First-principles data

r²SCAN run on B2Ta3V2 (space group Cmmm) finished: shear modulus G = 118 GPa, elastic modulus = 303 GPa